First-principles data

[HSE06] tetragonal bismuth oxide bromide: theoretical band gap = 3.04 eV; vs experimental value: band gap = 2.75 eV (indirect)
[r²SCAN] Nb4Ir5Al (space group P4/mmm): states at the Fermi level per eV per atom of its element (Nb 4d) = 0.95, states at the Fermi level per eV per atom of its element (Ir 5d) = 0.38, states at the Fermi level per eV per atom of its element (Al 3p) = 0.11
[r²SCAN+rVV10] C10H12CuN8S2 (space group P21/c, monoclinic): effective density of valence states at 300 K = 7.1e+20 per cm³, distance to the next valence band of its spin = 0.00 eV, distance to the valence top of the other spin = 0.04 eV
[r²SCAN+U] Pu2Br2Cl3 (space group C2/m, monoclinic): volume = 27.1 Å³ per atom
[r²SCAN] ZnNb4C2As (space group P-6m2, hexagonal): resistivity times mean free path along worst axis = 21.7 ×10⁻¹⁶ Ω m²
[r²SCAN+rVV10] Cs2Se2O5 (space group Cm): volume = 20.8 Å³ per atom
[r²SCAN] Sr6Au5Sb (space group Immm): resistivity times mean free path along worst axis = 35.9 ×10⁻¹⁶ Ω m²
[r²SCAN] ZnLa2Ge3 (space group Pmm2, orthorhombic): theoretical band gap = 0.00 eV
[r²SCAN] SnVLa (space group P4/nmm, tetragonal): shear modulus = 31.2 GPa, Young's modulus = 79.8 GPa, Poisson ratio = 0.28, density = 6.24 g/cm³, hydrostatic bulk modulus = 60.2 GPa, universal anisotropy index = 0.55
[HSE06] Ba6PtRu2O12Cl2 (space group P-3m1): theoretical least direct gap = 2.64 eV
[r²SCAN+rVV10] C4H6N11NaO2 (space group C2/c, monoclinic): hole mass (along c) = 2.3 m_e, hole mass (normal to the bc plane) = 2.7 m_e, hole mass (along b) = 8.1 m_e
[HSE06] Ba3ZrNb4O15 (space group P4bm): theoretical band gap = 3.71 eV